Simulation summary

formula & system & method & remark & result \\
\hline
amorphous HfO2 with 6.7 OH per nm², carrying the product of O-H* + Ru(EtCp)(dmpd) → O-Ru(EtCp)* + Hdmpd & reaction Ru(EtCp)* + H2 → RuH(EtCp)* + H* (with that H on an atom that held the fragment), 1.19 nm² cell & optB88-vdW//r²SCAN+rVV10 & not checked against measurements; one patch of a glass that a learned potential made; the reference surface relaxed to a lower form & reaction energy from the separated reactants to the adsorbed products, with the surface annealed 0.45 eV \\
pristine (100) surface of TiN & trimethylindium adsorbed on a full inhibitor layer of aniline (bound by aniline → C6H6N* + ½ H2; 4.5 per nm²), 1.78 nm² cell, gas at 10 Pa & transition-state theory on optB88-vdW//r²SCAN+rVV10 & not checked against measurements; with estimated vibrations & log10 of the equilibrium fractional coverage by the intact molecule at 250 °C, ignoring reactions -7.2 \\
methylated amorphous SiO2 (a model of SiOCH), with 2.8 Si-CH3 and 1.4 OH per nm² & reaction O-H* + AlHMe2 → O-AlMe2* + H2 (AlHMe2 = hydridodimethylaluminium) at a full inhibitor layer of (dimethylamino)trimethylsilane (bound by SiMe3(NMe2) + H* → SiC3H9* + C2H7N; 0.7 per nm²), 1.45 nm² cell & HSE06-D3(BJ)//r²SCAN+rVV10 & not checked against measurements; one patch of a glass that a learned potential made; the slab may have a lower form & transition-state level, with the zero of energy at the separated reactants 0.37 eV; surface reaction barrier starting from the adsorbed state 1.27 eV; ΔE$_{TS}$ = E$_{TS}$(with inhibitor) − E$_{TS}$(without inhibitor), best site on each surface 1.14 eV; reaction energy before product desorption, relative to the separated reactants -1.08 eV; ΔE, separated reactants → separated products -0.95 eV \\
bare W(110) & reaction [C8H17S]* + MoCl5 → Cl* + [C8H17S]MoCl4 at a full inhibitor layer of 1-octanethiol (bound by OctSH → C8H17S* + ½ H2; 6.1 per nm²), 1.48 nm² cell & rev-vdW-DF2//r²SCAN+rVV10 & not checked against measurements; other bonds change too & reaction energy before product desorption, relative to the separated reactants 1.01 eV \\